hafnium silicate (P2, #3) / GGA-PBEsol / average nearest-neighbor distance around Hf (CN = 4): 1.963 Å